digold trisulfide (Au2S3) (C2, monoclinic) by at 0 K, r2SCAN+rVV10 → maximum clamped Pockels coefficient r^S 6.57 pm/V, largest n³r at constant strain 134.3 pm/V, n³r^S/ε in the optimum orientation (ε ∥ applied field) 16.80 pm/V
(211)-oriented A15 Mo3Os surface (Pm-3n, cubic) by r²SCAN → surface energy per unit area 3.2 J m⁻²
half-Heusler ScPtSb by HSE06 → calculated smallest valence-to-conduction band separation at the same k-point 1.40 eV
PtSi3P2 (P1, triclinic) by r²SCAN → calculated smallest valence-to-conduction band separation at the same k-point 1.35 eV